Calculated properties

At the SevenNet-l3i5+D3(BJ) (machine-learned potential) level, Sr2ZnO3 (Imm2) (remark: doubtful) shows a volume per atom of 14.9 Å³ per atom.

At the r2SCAN level, AlLiSi (F-43m, No. 216) shows a theoretical energy gap of 0.31 eV.